r2SCAN+U predicts that Mo₇TiCr₈F₄₈ (space group R-3) has a magnetic moment per atom of 0.06 μB per atom.
DFT-r2SCAN predicts that Pd₈MgSb₂ (space group P4/mmm) has a magnetic moment per atom of 0.00 μB per atom.
r2SCAN+rVV10 predicts that alpha2-GaTi₃ has a magnetic moment per atom of 0.00 μB per atom.
HSE06+D3 gives Bi₃AsTe₃ (space group P2₁/m) a magnetic moment per atom of 0.00 μB per atom.
r2SCANh predicts that NbScN₂ (space group P6₃/mmc) has a magnetic moment per atom of 0.00 μB per atom.
DFT-r2SCAN gives Ba₄H₆O (space group P6₃mc) a magnetic moment per atom of 0.00 μB per atom.
r2SCAN+rVV10 predicts that Mn₂LiI₆ (space group P-31m) has a magnetic moment per atom of 1.00 μB per atom.
DFT-r2SCAN predicts that Rh2HfAl (space group Fm-3m) (remark: the magnetic order is undecided) has a magnetic moment per atom of 0.07 μB per atom.
DFT-r2SCAN predicts that Ir₅Co (space group Cmmm) has a magnetic moment per atom of 0.00 μB per atom.
r2SCAN+rVV10 predicts that PtTaTe₅ (space group Cmcm) has a magnetic moment per atom of 0.00 μB per atom.
DFT-r2SCAN gives orthorhombic perovskite ScNdO₃ (remark: 4f moments left out) a magnetic moment per atom of 0.00 μB per atom.
r2SCAN+rVV10 gives AgK₂As (space group Cmcm) a magnetic moment per atom of 0.00 μB per atom.
DFT-HSE06 predicts that chalcopyrite MgSiAs₂ has a magnetic moment per atom of 0.00 μB per atom.
DFT-r2SCAN predicts that LaCa₂Ge₄ (space group Immm) has a magnetic moment per atom of 0.00 μB per atom.
DFT-r2SCAN predicts that GdKSe₄ (space group P4/nbm) has a magnetic moment per atom of 0.00 μB per atom.
DFT-r2SCAN predicts that Zr3TiN4 (space group Cmmm) has a magnetic moment per atom of 0.00 μB per atom.
r2SCAN+U+rVV10 predicts that FeLiCl₄ (space group P2₁/c) has a magnetic moment per atom of 0.00 μB per atom.
vdW-DF-cx gives β-PbO a magnetic moment per atom of 0.00 μB per atom.
DFT-r2SCAN gives HfCs₂O₃ (space group Cmcm) a magnetic moment per atom of 0.00 μB per atom.
r2SCAN+rVV10 predicts that La3NI3 (space group P21/m) has a magnetic moment per atom of 0.00 μB per atom.
r2SCAN+rVV10 predicts that Hf₃CrS₈ (space group R-3m) (remark: the magnetic order is undecided) has a magnetic moment per atom of 0.00 μB per atom.
DFT-r2SCAN predicts that Pd₁₂Mn₃Hf (space group P4/mmm) (remark: the magnetic order is undecided) has a magnetic moment per atom of 0.00 μB per atom.
r2SCAN+rVV10 gives ZrTl₂S₃ (space group P2₁/m) a magnetic moment per atom of 0.00 μB per atom.
DFT-r2SCAN predicts that GaNiPu (space group P-62m) has a magnetic moment per atom of 0.00 μB per atom.
r2SCAN+rVV10 gives TaSe3 (space group P21/m) a magnetic moment per atom of 0.00 μB per atom.
r2SCAN+rVV10 predicts that CdPt₂ (space group Fd-3m) has a magnetic moment per atom of 0.00 μB per atom.
DFT-HSE06 gives CuYSrS₃ (space group Cmcm) a magnetic moment per atom of 0.00 μB per atom.
DFT-HSE06 gives SrMg₂P₂O₈ (space group P2₁/c) a magnetic moment per atom of 0.00 μB per atom.
r2SCAN+rVV10 predicts that SrLi₄P₂ (space group R-3m) has a magnetic moment per atom of 0.00 μB per atom.
DFT-r2SCAN gives perovskite-type Rh₃ScB a magnetic moment per atom of 0.08 μB per atom.
r2SCAN0 predicts that Zr₇Sr₂O₁₆ (space group R-3) has a magnetic moment per atom of 0.00 μB per atom.
DFT-r2SCAN predicts that ZnHf₄N₂ (space group R-3m) has a magnetic moment per atom of 0.00 μB per atom.